DFT results

crystal & space group & method & remark & ΔE$_{mix}$ vs. R3m Al$_2$TeSe and R3m Ga$_2$TeSe [meV per atom] \\
\hline
ordered Al$_{0.5}$Ga$_{0.5}$Te$_{0.5}$Se$_{0.5}$ & Pm & PBE+D4 & doubtful: it includes the strain energy of another functional's geometry & -14.11 \\